Computed values

Task: estimate the r²SCAN+rVV10 with HSE06 band edges result for YRh2(100) [Fd-3m] on a CaMoO4(001) [I41/a] substrate (remark: this method failed a lab check: a barrier's change between two metals on one substrate).
Answer: n-type Schottky barrier 0.674 eV and p-type Schottky barrier 4.15 eV

Q: What does r²SCAN+rVV10 with HSE06 band edges give for a SnF3(100) [Fm-3m]/LiBr(100) [Fm-3m] junction?
A: The valence band step from LiBr to SnF3 is -1.15 eV and the conduction band step from LiBr to SnF3 is -3.31 eV.

Q: What does r²SCAN+rVV10 give for a film of ScSi(001) [Cmcm] on IrGe(001) [Pnma], lattice match 4?
A: The separation work is 2.84 J/m^2, the closest atomic contact across the interface is 2.27 Å and the contact potential difference is -1.09 eV.

Q: What does r²SCAN+rVV10 with HSE06 band edges give for a Rb2S3(100) [Cmc21]/CuGaS2(110) [I-42d] junction?
A: The valence band step from CuGaS2 to Rb2S3 is -0.569 eV and the conduction band step from CuGaS2 to Rb2S3 is -0.357 eV.

Q: What does hybrid DFT (HSE06) give for CaAs2P (P-1, No. 2)?
A: The hole density-of-states effective mass (HSE06) is 0.53 m_e, the valence-band N_v*K* at the HSE06 level is 2.0, the hole mass m_h along the lowest-mass direction with the HSE06 hybrid functional is 0.15 m_e, the largest principal hole effective mass (HSE06) is 2.58 m_e, the min[E_VB1(k) − E_VB2(k)] for the top two valence bands near the VBM (HSE06) is 1.35 eV and the assured hole Fermi surface complexity factor (HSE06) is 2.0.

Q: What does r²SCAN+rVV10 with HSE06 band edges give for a LaNbO4(22-1) [C2/c]/Ge(111) [Fd-3m] junction?
A: The valence band step from Ge to LaNbO4 is -3.57 eV and the conduction band step from Ge to LaNbO4 is 1.02 eV.

Q: What does DFT (r2SCAN) give for tetragonal TaRu?
A: The compression modulus is 270 GPa.

Task: estimate the r²SCAN+rVV10 result for a film of Ba4Sb2O(101) [I4/mmm] on ZnPtF6(01-12) [R-3].
Answer: separation work 1.89 J/m^2, closest atomic contact across the interface 2.21 Å and interfacial dipole shift -4.33 eV